Calculated properties

| crystal | space group | system | functional | result |
|---|---|---|---|---|
| (100) Cu$_{3}$Si surface | I4/mmm | thickness t = 7.2 Å | PBEsol | E$_{surf}$ 1.63 J/m2 |
| ordered Al$_{0.5}$In$_{0.5}$N | R$\bar{3}$m | neutral Al on the In site ($\mathrm{Al_{In}}$), 28-atom host supercell | PBEsol | average outward relaxation of the first-neighbor shell around the defect -0.131 Å; largest displacement magnitude among host-lattice atoms 0.132 Å |
| ordered Ga$_{0.5}$Al$_{0.5}$N | - | (11$\bar{2}$0)-cut slab, thickness ≈ 8 Å, Sc substituted for the outermost Ga | PBE | ionisation energy 4.32 eV |
| Li$_{2}$Sr$_{6}$SbAsO$_{12}$ | R$\bar{3}$ | - | MACE-MPA-0 (machine-learned potential) | isotropic shear modulus μ (Hill approximation) 51.45 GPa; Young's modulus (Voigt–Reuss–Hill average) 130.4 GPa; highest Γ-point phonon frequency of the simulation cell 652.7 cm-1; Poisson's ratio (Voigt–Reuss–Hill average) 0.268; v$_{L}$ (polycrystal) 5.707 km s⁻¹; v$_{t}$ (polycrystal) 3.215 km s⁻¹ |